Computed values

Q: What does PBEsol give for atomic fluorine adsorbed on the (111) surface of cubic Co in Fm-3m, cubic (stepped (332) slab, no reconstruction, step type: B (close-packed, triangular microfacet), terrace width: 11.3 Å, coverage: 1 F per 7.3 Å of step, site: step, bonded neighbors: 2 edge Co) (remark: not checked against measurements)?
A: The energy relative to its best terrace site is -0.53 eV.